Crystal  Space group  Method  Formation energy [eV/atom]
Ru11Ir  Pmm2  SevenNet-l3i5 (machine-learned potential)  0.0